Computed values

In adatom on substrate-free graphene with a 5/7-ring tilt grain boundary of misorientation 21.8°
functional: HSE06+rVV10 on r²SCAN+rVV10 geometries
remark: the same calculation in r2SCAN+rVV10 missed its lab check
depth of the deepest binding site below the free-atom energy (positive if bound): 1.59 eV
transition-state energy relative to the isolated atom, for passage through the sheet: 7.84 eV
energy of the most strongly bound site measured from the adatom state on the pristine sheet: -0.65 eV
transition-state energy for passing through the sheet, relative to an adatom on the pristine sheet: 8.78 eV

reaction Cu(hfac)* → Cu* + hfac* on Cu(111), hfac: hexafluoroacetylacetonate
functional: r²SCAN+rVV10//rev-vdW-DF2
remark: the same calculation in rev-vdW-DF2 missed its lab check
forward activation barrier from the adsorbed reactant: 0.67 eV

PH3 adsorbed on Si0.5Ge0.5(100)-(2×1), with one H on each dimer atom, coverage 0.82 per nm², intact
functional: RPA@PBEsol//r²SCAN+rVV10
remark: not checked against measurements; one random arrangement of the alloy
electronic adsorption energy ΔE_ads, exothermic negative: -0.19 eV

the reaction Al(CH3)2Cl* + IrF6* → Al(CH3)2ClF* + IrF5* on Al/Ir-terminated IrAl(110)
functional: r²SCAN+rVV10//rev-vdW-DF2
remark: this method puts whole depositions too far uphill; the surface itself rearranges
reaction energy for separately adsorbed reactants and products: -2.45 eV